{"formula": "Pm-3m BaNbO3(111) on P4/nmm InBi(001)", "xc": "r2SCAN+rVV10", "W_sep [J/m²]": 1.64, "shortest nearest-neighbor distance across the interface [Å]": 2.91, "contact potential difference Φ(BaNbO3) − Φ(InBi) [eV]": -0.319}